Calculated properties

* Ba6Mo3WO18 (barium molybdenum tungsten oxide) (R3): HSE06 hybrid DFT energy of mixing from Ba3W2O9 and Ba3Mo2O9 in the R-3c structure -0.651 meV/atom